wurtzite AlN (space group P63mc), Hf on Al's site next to a vacancy of Al, charge +1, spin 3/2, about Cs symmetry, nucleus: Al with 4 N at 1.87 to 1.88 Å, 1.88 Å from the atom with the most spin, mean of 2 alike | HSE (remark: the ground state is unsure; the isotropic part lacks core polarization) | isotropic component of the aluminum-27 hyperfine interaction: -9.72 MHz | axial part b of the aluminum-27 hyperfine interaction (A∥ = A_iso + 2b): 0.36 MHz